1. NiCuC<sub>4</sub>N<sub>4</sub>, neutral vacant carbon site (Va<sub>C</sub>) in a sheet, supercell size: 20 atoms: optB88-vdW ionization potential 6.43 eV
2. Ca4GeS5, (100) film, about 9 Å thick (on the ordered crystal's own axes), with Zn for the outermost Ca: HSEsol ionization potential 5.84 eV
3. CdHgS<sub>2</sub>(10-10) slab [R-3m, #166], thickness t = 5.9 Å: HSEsol ionization potential 4.92 eV
4. Cd<sub>5</sub>S<sub>2</sub>Te<sub>3</sub>(100) slab [Imm2, #44], thickness t = 6.6 Å: PBEsol ionization potential 5.50 eV
5. InRhF<sub>6</sub> [C2/m, #12], two-dimensional crystal, 2 layers thick: rVV10 ionization potential 7.52 eV
6. Zn3SSeTe [Imm2], (100) surface, 8.1 Å film: PBEsol ionization potential 5.29 eV
7. SrHI, selenium atom occupying an iodine lattice site (Se<sub>I</sub>) in a sheet, 1/8 substitution: r2SCAN (remark: doubtful) ionization potential 6.57 eV
8. UAsTe(100) slab [P4/nmm, #129], thickness t = 4.1 Å: PBEsol+SOC (remark: doubtful) ionization potential 4.95 eV
9. MgY<sub>2</sub>GeO<sub>6</sub>(11-20) slab [R-3, #148], thickness t = 5.4 Å: HSE06 ionization potential 7.19 eV
10. Pb<sub>4</sub>S<sub>2</sub>SeTe(10-10) slab [R-3m, #166], thickness t = 3.7 Å: HSE12 ionization potential 4.81 eV
11. ZrNH [F-43m], (110) surface, 3.5 Å film: HSE06 ionization potential 5.51 eV
12. CdZnO2 [Cmc21], (010) surface, 19.0 Å film: HSE06 ionization potential 6.06 eV
13. BaAg2GeS4 [I222], (100) surface, 10.0 Å film: mTASK (remark: doubtful: a label or description may not fit the structure that was computed) ionization potential 5.23 eV
14. HgTl4S2 [P-1], (100) surface, 3.9 Å film: r2SCAN ionization potential 4.58 eV
15. Fr<sub>2</sub>AsOF<sub>5</sub>(100) slab [I4mm, #107], thickness t = 12.7 Å: HSE06 ionization potential 6.86 eV
16. RhSbS(001) slab [P2<sub>1</sub>3, #198], thickness t = 6.0 Å: sX-LDA ionization potential 5.36 eV
17. ullmannite-type IrSbSe [P213], (001) surface, 9.3 Å film: PBEsol ionization potential 4.86 eV
18. Zr3S2Se3Te [Cm], sheet, 2 layers: r²SCAN+D3(BJ) ionization potential 5.40 eV
19. CdHgSSe [Pmn21], (100) surface, 6.3 Å film: PBEsol ionization potential 5.80 eV
20. In<sub>2</sub>SeS [Pmn2<sub>1</sub>, #31], two-dimensional crystal, 2 layers thick: HSE06+D3 ionization potential 6.34 eV
21. Al<sub>4</sub>P<sub>2</sub>AsSb(11-20) slab [P3m1, #156], thickness t = 10.0 Å: PBEsol+D3(BJ) ionization potential 5.02 eV
22. Pb<sub>2</sub>SSe(100) slab [Pmn2<sub>1</sub>, #31], thickness t = 4.3 Å: PBE0@PBE ionization potential 5.61 eV
23. scheelite-type ScVO<sub>4</sub>(101) slab [I4<sub>1</sub>/a, #88], thickness t = 13.2 Å: PBEsol ionization potential 6.54 eV
24. Hf<sub>2</sub>SnS<sub>5</sub>Se [Cm, #8], two-dimensional crystal, 2 layers thick: mTASK ionization potential 6.67 eV
25. W2SeTe3 [P2/m], sheet, 1 layer: TASK (remark: doubtful) ionization potential 4.84 eV
26. Y<sub>2</sub>CuO<sub>4</sub>(110) slab [Cmce, #64], thickness t = 9.8 Å: HISS ionization potential 5.61 eV
27. CaGeO3 perovskite [Pnma], (001) surface, 7.9 Å film: r2SCAN ionization potential 6.40 eV
28. Ge<sub>5</sub>S<sub>2</sub>SeTe<sub>2</sub>(010) slab [Cm, #8], thickness t = 7.9 Å: r2SCAN ionization potential 4.91 eV
29. AuTlS2 [P4/mbm], (100) surface, 11.1 Å film: PBEsol ionization potential 5.10 eV
30. GaGeSe [R-3m, #166], two-dimensional crystal, 2 layers thick: r²SCAN+rVV10 ionization potential 5.17 eV
31. ZnGaAsS(11-20) slab [R3m, #160], thickness t = 13.7 Å: PBEsol ionization potential 5.29 eV
32. In<sub>2</sub>Al<sub>3</sub>As<sub>5</sub>(010) slab [Cm, #8], thickness t = 4.1 Å: r²SCAN+rVV10 ionization potential 5.67 eV